Calculations on monoclinic Zn2Hg2Se3Te in #6 with DFT (LDA) yield an average volume per atom of 26.5 Å³/atom. Calculations on orthorhombic NbVO4 in #65 (uniaxially strained by +0.75% along [001]) with DFT-r2SCAN yield a mean density of states in a window of roughly ±0.2 eV centred on EF of 0.451 states/eV per atom, an electron spin polarization in an energy window around EF of 96.38 %, a largest on-site spin moment of 1.770 Bohr magnetons, a strain energy of 4.392 meV per atom and a uniaxial stress (+ tensile, − compressive) of 2.264 GPa.